First-principles data

crystal	system	theory	remark	result
rearranged form of bare monoclinic HfO2(001), then modified (added HCl: 5.7 per nm²)	recoil ejection of HfCl2 from the surface, kick along the outward normal to the group HfCl2 as a whole with ligands that it shared with its neighbours, which has 5 Hf-O and 1 Cl-Hf bonds to the surface and whose Hf lies 2.20 Å below the highest atom, 1.06 nm² cell at 0 K	r2SCAN molecular dynamics	not checked against measurements; may be off, as the trajectory didn't conserve energy well; it passes close to another atom; the threshold for a recoil of one of its atoms alone could be quite different	ejection threshold energy, Hf leaving as HfCl2(OH)2 10.5 eV
bare wurtzite ZnO(10-10)	recoil ejection of O from the surface, kick 25° from the outward normal at a random open azimuth to the O atom, which has 3 O-Zn bonds to the surface and is outermost, 1.34 nm² cell at 0 K	r2SCAN molecular dynamics	not checked against measurements; a weaker kick sends it skimming sideways, and might free it in the end	critical recoil energy 7.68 eV; ratio of the recoil energy threshold to the removal energy with atoms held fixed 1.23
initially clean W(110) surface with H at a coverage of 10.6 × 10¹⁴ cm⁻²	recoil ejection of WH from the surface, kick along the outward normal to the group WH as a whole with ligands that it shared with its neighbours, which has 10 W-W, 2 W-H and 2 H-W bonds to the surface and whose W lies 1.06 Å below the highest atom, 0.85 nm² cell at 0 K	r2SCAN molecular dynamics	this method missed its lab check on differences between elements' cohesive energies; it probably has to squeeze past another atom	threshold recoil energy (at which the W leaves as W) 11.2 eV
dimerized Si(100) (2×1) precovered with one H per dimer atom and loaded with an additional 5.1 HCl per nm²	recoil ejection of H from the surface, kick along the outward normal to the H atom, which has 1 H-Si bond to the surface and lies 1.55 Å below the highest atom, 1.18 nm² cell at 0 K	r2SCAN molecular dynamics	this method missed its lab check on differences between elements' cohesive energies	critical recoil energy 4.02 eV; ratio of the recoil energy threshold to the removal energy with atoms held fixed 1.06